Computed values

| compound | symmetry | functional | avg. distance from Na to its 12 NNs [angstrom] |
|---|---|---|---|
| KNaLa2Ti4O12 | Imm2 | PBE | 2.851 |